1. VGaZnO4 [#12]: r²SCAN+U and HSE06 static permittivity 10.9
2. ZrTa(PO4)3 [R3c]: r²SCAN static permittivity 9.4
3. CrY2SbO7 [#74]: r²SCAN+U and HSE06 static permittivity 16.5
4. KTi2F7 [P2/m]: r²SCAN+U and HSE06 static permittivity 9.2
5. K2MgCl4 [I4/mmm]: r²SCAN and r²SCAN+rVV10 static permittivity 8.1
6. AlGaMgSe4 [#82]: r²SCAN and r²SCAN+rVV10 static permittivity 8.1
7. CdSiN2 [#33]: r²SCAN static permittivity 10.7
8. Cu3TaTe4 [P-43m]: r²SCAN and r²SCAN+rVV10 static permittivity 9.2
9. Na4Al3Ge3O12Cl [P-43n]: r²SCAN static permittivity 5.0
10. α-magnesium orthogermanate: r²SCAN static permittivity 7.5
11. LaCa3P3 [#198]: r²SCAN static permittivity 24.1
12. SnGa4O8 [#12]: r²SCAN static permittivity 9.7
13. Mg(HSeO3)2·4H2O [#15]: r²SCAN and r²SCAN+rVV10 static permittivity 4.9
14. orthorhombic BaBr2 [Pnma]: r²SCAN and r²SCAN+rVV10 static permittivity 9.4
15. ordered In0.125Ga0.875As [#216]: r²SCAN static permittivity 14.1
16. CePO4 (cerium(III) phosphate) [#14]: r²SCAN+U and HSE06 static permittivity 12.2 [measured: static permittivity = 7.98 (monazite, natural mineral)]
17. CaSc2O4 [Fd-3m]: r²SCAN static permittivity 16.3
18. GaAgGeSe4 [#82]: r²SCAN and r²SCAN+rVV10 static permittivity 9.9
19. Sb2S3 (antimony sulfide) [#14]: r²SCAN and r²SCAN+rVV10 static permittivity 14.5 [measured: Sb2S3 (stibnite, Pnma): static permittivity = 180 (along c, 298 K, at 1 kHz)]
20. NiSr2TeO6 [#87]: r²SCAN+U and HSE06 static permittivity 14.0
21. 2-MnP4 [P-1]: r²SCAN static permittivity 21.7
22. AlGa4CuTe8 [#111]: r²SCAN and r²SCAN+rVV10 static permittivity 12.7
23. Ho3LaS6 [#11]: r²SCAN static permittivity 15.9
24. SrSiP2 [#122]: r²SCAN static permittivity 15.5